Computed values

orthorhombic FeSc2Si2 [Immm]; r²SCAN; density of states within about 0.4 eV of the Fermi level: 0.593 states/eV per atom
Hf2IrAl3 [R-3m]; HSE06; density of states within about 0.4 eV of the Fermi level: 0.438 states/eV per atom
Zr4AuSnC2 [P-6m2]; v2-sregTM; density of states within about 0.4 eV of the Fermi level: 0.530 states/eV per atom
monoclinic Ca2Cu2Sn [C2/c], (010) face, 8.4 Å slab; HSE06 (remark: doubtful: it includes the strain energy of another functional's geometry); surface energy: 0.80 J/m2
monoclinic HgS2Te3Zn4 [Cm], (010) face, 8.3 Å slab; LDA (remark: doubtful: it includes the strain energy of another functional's geometry); surface energy: 0.44 J/m2
monoclinic La2MgY [C2/m], Cd substitutional on Mg (Cd_Mg), sublattice concentration 1/8; PBEsol; substitution energy: -0.50 eV
orthorhombic CaGa2Ni [Cmcm], (001) face, 6.9 Å slab; optPBE-vdW (remark: doubtful); density of states within about 0.2 eV of the Fermi level: 0.523 states/eV per atom
tetragonal MgPd12Zr3 [P4/mmm], neutral Mg-on-Pd antisite defect (Mg_Pd) (site 3 of 5), simulation box of 32 atoms; r2SCAN+SOC; density of states within about 0.4 eV of the Fermi level: 0.173 states/eV per atom
rhombohedral Cu2Ir3 [R-3m], (0001) face, 10.7 Å slab; HSE06; calculated band gap: 0.00 eV
monoclinic ReSe4Zr [C2/m]; HSE06 (remark: doubtful: it includes the strain energy of another functional's geometry); energy of formation: -0.82 eV/atom
1T-niobium disulfide [P-3m1]; rVV10; bulk modulus: 47 GPa; vs measured: NbS2 (phase not stated): bulk modulus = 57 GPa
Ta3V2C5 [C2/m], (100) surface, 17.7 Å film; r2SCAN+SOC; work function: 4.26 eV
triclinic Cs2Li2SSe [P-1]; HSE06; energy of formation: -1.14 eV/atom
orthorhombic calcium zirconate [Pnma], (001) face, 5.6 Å slab; HSE03; ionization energy: 6.40 eV
monoclinic N3O2Ti8 [C2/m]; PBEsol+DMFT; largest lasting moment of a d shell in the paramagnet: 0.147 μB; largest instantaneous moment of a d shell: 1.568 μB; mass enhancement of the quasiparticles: 1.218
monoclinic Ag4Cu2Ni3 [Cm]; EAM (force field); transverse speed of sound in a polycrystal: 1.695 km/s; elastic Debye temperature: 234.5 K
orthorhombic Ca2SnTe3 [Immm], (100) face, 8.9 Å slab; r²SCAN; electron affinity: 2.92 eV
monoclinic Br2Cs2I4Ta [C2/m]; r²SCAN; density of states within about 0.4 eV of the Fermi level: 0.720 states/eV per atom
cubic Al8Cu3Ru [Pm-3m], Li substitutional on Cu (Li_Cu), sublattice concentration 1/6; r2SCAN+SOC; density of states within about 0.4 eV of the Fermi level: 0.392 states/eV per atom
orthorhombic La2N4W [Fddd], (010) face, 8.0 Å slab; HSE06; electron affinity: 2.99 eV
tetragonal Ge2Nb2Ta [P4/mbm], (100) face, 10.2 Å slab; MS0; density of states within about 0.2 eV of the Fermi level: 0.530 states/eV per atom
tetragonal NNbO2Sr [P4mm], C substitutional on N (C_N), sublattice concentration 1/8; SCAN+rVV10; net spin moment of the cell: 1 μB; largest spin moment on one atom: 0.390 μB
ZrNb2N3 [P-6m2]; OFR2; density of states within about 0.4 eV of the Fermi level: 0.308 states/eV per atom
monoclinic Ca2CuF8 [C2/m], (100) face, 4.4 Å slab; r²SCAN; largest spin moment on one atom: 0.590 μB